First-principles data

reaction HF + Si(NH₂)(NHSiH₃)₃ → SiF(NHSiH₃)₃ + NH₃ in aqueous solution, undissociated molecules at 1 mol/L in pure water, no explicit solvent
functional: ωB97M-V/C-PCM//B3LYP-D4
remark: checked against only a few measurements
Gibbs free energy of reaction at 25 °C: -92.6 kJ/mol

H₃PO₄ + Si(OH)₃(OSiH₃) → Si(OH)₃(OP(O)(OH)₂) + SiH₃(OH) in water, undissociated molecules at 1 mol/L in pure water, no explicit solvent
functional: PBE0-D3(BJ)/SMD//B3LYP-D4
remark: checked against only a few measurements
Gibbs free energy of reaction at 25 °C: 12.0 kJ/mol

reaction of Si(OH)₂(NH₂)(N(SiH₃)₂) with HF in water to yield SiF(OH)₂(NH₂) and SiH₃(NHSiH₃), undissociated molecules at 1 mol/L in pure water, no explicit solvent
functional: PBE0-D3(BJ)/SMD//B3LYP-D4
remark: checked against only a few measurements; the continuum hydrates HF too weakly
Gibbs free energy of reaction at 25 °C: -74.3 kJ/mol

the aqueous reaction H2O2 + SiH(SiH3)3 → SiH(OOH)(SiH3)2 + SiH4, undissociated molecules at 1 mol/L in pure water, no explicit solvent
functional: r2SCAN-D4/SMD//B3LYP-D4
remark: checked against only a few measurements
Gibbs free energy of reaction at 25 °C: -40.2 kJ/mol

reaction H₂O + GeH₂F(SiH₃) → H₂ + GeHF(OH)(SiH₃) in aqueous solution, undissociated molecules at 1 mol/L in pure water, no explicit solvent
functional: LC-ωPBE-D3(BJ)/SMD//B3LYP-D4
remark: checked against only a few measurements
Gibbs free energy of reaction at 25 °C: -16.1 kJ/mol

reaction HF + Si(OH)₃(NHSiH₃) → SiH₃(NH₂) + SiF(OH)₃ in aqueous solution, undissociated molecules at 1 mol/L in pure water, no explicit solvent
functional: PBE0-D3(BJ)/SMD//B3LYP-D4
remark: checked against only a few measurements; the continuum hydrates HF too weakly
Gibbs free energy of reaction at 25 °C: -68.0 kJ/mol

reaction HF + GeH₂(OH)(GeH₃) → H₂ + GeHF(OH)(GeH₃) in aqueous solution, undissociated molecules at 1 mol/L in pure water, no explicit solvent
functional: PBE0-D3(BJ)/SMD//B3LYP-D4
remark: checked against only a few measurements; the continuum hydrates HF too weakly
Gibbs free energy of reaction at 25 °C: -44.2 kJ/mol

reaction H₂O + Si(SiH₃)₂(OSiH₃)₂ → Si(OH)(SiH₃)(OSiH₃)₂ + SiH₄ in aqueous solution, undissociated molecules at 1 mol/L in pure water, no explicit solvent
functional: LC-ωPBE-D3(BJ)/SMD//B3LYP-D4
remark: checked against only a few measurements
Gibbs free energy of reaction at 25 °C: -113.2 kJ/mol

aqueous [In(OH)₃(NH₂)]⁻ → [In(OH)₃(OOH)]⁻ conversion by H₂O₂ with release of NH₃, undissociated molecules at 1 mol/L in pure water, no explicit solvent
functional: ωB97M-V/C-PCM//B3LYP-D4
remark: checked against only a few measurements
Gibbs free energy of reaction at 25 °C: -44.7 kJ/mol

HF + Zn(OH)(OIn(OH)₂(H₂O))(H₂O)₂ = InF(OH)₂(H₂O) + Zn(OH)₂(H₂O)₂ (aqueous, left to right), undissociated molecules at 1 mol/L in pure water, no explicit solvent
functional: PBE0-D3(BJ)/SMD//B3LYP-D4
remark: checked against only a few measurements; the continuum hydrates HF too weakly
Gibbs free energy of reaction at 25 °C: 24.1 kJ/mol

reaction CH₃C(O)OOH + Si(OH)₃(CH₂SiH₃) → CH₃COOH + Si(OH)₃(OCH₂SiH₃) in aqueous solution, undissociated molecules at 1 mol/L in pure water, no explicit solvent
functional: LC-ωPBE-D3(BJ)/SMD//B3LYP-D4
remark: checked against only a few measurements
Gibbs free energy of reaction at 25 °C: -308.1 kJ/mol

reaction NH₃ + Si(OH)₂(SiH₃)₂ → Si(OH)₂(NH₂)(SiH₃) + SiH₄ in aqueous solution, undissociated molecules at 1 mol/L in pure water, no explicit solvent
functional: ωB97M-V/SMD//B3LYP-D4
remark: checked against only a few measurements
Gibbs free energy of reaction at 25 °C: -82.3 kJ/mol
electronic reaction energy: -77.0 kJ/mol

aqueous reaction HF + H14OSi9 (SMILES O[Si]12[SiH2][SiH]3[SiH2][SiH]([SiH2][SiH]1[SiH2]3)[SiH2]2) → H15FOSi9 (SMILES O[Si]1(F)[SiH2][SiH]2[SiH2][SiH]([SiH3])[SiH2][SiH]1[SiH2]2), undissociated molecules at 1 mol/L in pure water, no explicit solvent
functional: LC-ωPBE-D3(BJ)/SMD//B3LYP-D4
remark: checked against only a few measurements; the continuum hydrates HF too weakly
Gibbs free energy of reaction at 25 °C: -91.3 kJ/mol

reaction H₂O₂ + GeH₂(SiH₃)₂ → H₂O + GeH(OH)(SiH₃)₂ in aqueous solution, undissociated molecules at 1 mol/L in pure water, no explicit solvent
functional: LC-ωPBE-D3(BJ)/SMD//B3LYP-D4
remark: checked against only a few measurements
Gibbs free energy of reaction at 25 °C: -346.3 kJ/mol

the aqueous reaction HF + C6H15FSi4 (SMILES F[Si]12C[SiH]3C[SiH](C[SiH](C3)C1)C2) → C6H16F2Si4 (SMILES C[SiH]1C[SiH]2C[SiH](C1)C[Si](F)(F)C2), undissociated molecules at 1 mol/L in pure water, no explicit solvent
functional: LC-ωPBE-D3(BJ)/SMD//B3LYP-D4
remark: checked against only a few measurements; the continuum hydrates HF too weakly
Gibbs free energy of reaction at 25 °C: -86.2 kJ/mol

the aqueous reaction H2O2 + InCl2(PH2)(H2O) → H2O + InCl2(OPH2)(H2O), undissociated molecules at 1 mol/L in pure water, no explicit solvent
functional: ωB97M-V/C-PCM//B3LYP-D4
remark: checked against only a few measurements
Gibbs free energy of reaction at 25 °C: -276.4 kJ/mol

the aqueous reaction H2O + GeH4 → H2 + GeH3(OH), undissociated molecules at 1 mol/L in pure water, no explicit solvent
functional: PBE0-D3(BJ)/SMD//B3LYP-D4
remark: checked against only a few measurements
Gibbs free energy of reaction at 25 °C: 7.2 kJ/mol

reaction of Si(OH)₃(OAl(OH)₂(H₂O)) with H₂O₂ in water to yield Al(OH)₂(OOH)(H₂O) and Si(OH)₄, undissociated molecules at 1 mol/L in pure water, no explicit solvent
functional: ωB97M-V/SMD//B3LYP-D4
remark: checked against only a few measurements
Gibbs free energy of reaction at 25 °C: 30.7 kJ/mol
electronic reaction energy: 42.8 kJ/mol

aqueous reaction H3PO4 + Zn(OH)(OSn(OH)3)(H2O)2 → Sn(OH)3(OP(O)(OH)2) + Zn(OH)2(H2O)2, undissociated molecules at 1 mol/L in pure water, no explicit solvent
functional: DLPNO-CCSD(T)/CBS//B3LYP-D4 plus ωB97M-V/SMD solvation
remark: checked against only a few measurements
Gibbs free energy of reaction at 25 °C: -5.1 kJ/mol

the aqueous reaction H3FO6Si4 (SMILES F[Si]12O[SiH]3O[SiH](O[SiH](O3)O1)O2) + H3PO4 → H6FO10PSi4 (SMILES O=P(O)(O)O[Si]1(F)O[SiH]2O[SiH](O)O[SiH](O2)O1), undissociated molecules at 1 mol/L in pure water, no explicit solvent
functional: ωB97M-V/SMD//B3LYP-D4
remark: checked against only a few measurements
Gibbs free energy of reaction at 25 °C: -50.1 kJ/mol
electronic reaction energy: -98.4 kJ/mol

reaction SiF(GeH₃)₃ + H₂O₂ → SiF(GeH₃)₂(OGeH₃) + H₂O in aqueous solution, undissociated molecules at 1 mol/L in pure water, no explicit solvent
functional: PBE0-D3(BJ)/SMD//B3LYP-D4
remark: checked against only a few measurements
Gibbs free energy of reaction at 25 °C: -426.3 kJ/mol

reaction HF + Ge(OH)₃(SiH₃) → GeF(OH)₃ + SiH₄ in aqueous solution, undissociated molecules at 1 mol/L in pure water, no explicit solvent
functional: ωB97M-V/SMD//B3LYP-D4
remark: checked against only a few measurements; the continuum hydrates HF too weakly
Gibbs free energy of reaction at 25 °C: -53.8 kJ/mol
electronic reaction energy: -44.2 kJ/mol

reaction CH₃C(O)OOH + SiHF(SiH₃)₂ → CH₃COOH + SiHF(SiH₃)(OSiH₃) in aqueous solution, undissociated molecules at 1 mol/L in pure water, no explicit solvent
functional: ωB97M-V/C-PCM//B3LYP-D4
remark: checked against only a few measurements
Gibbs free energy of reaction at 25 °C: -531.2 kJ/mol

the aqueous reaction HF + Si(OH)2(CH2Cl)(OSiH3) → SiH3(OH) + SiF(OH)2(CH2Cl), undissociated molecules at 1 mol/L in pure water, no explicit solvent
functional: PBE0-D3(BJ)/SMD//B3LYP-D4
remark: checked against only a few measurements; the continuum hydrates HF too weakly
Gibbs free energy of reaction at 25 °C: -25.1 kJ/mol